Q: What does DFT-r2SCAN give for a freestanding sheet of CrMoO₆ (remark: doubtful)?
A: The electron affinity is 7.79 eV.

Task: estimate the DFT-PBE result for a freestanding sheet of SnHgSeTe (remark: doubtful).
Answer: electron affinity 4.49 eV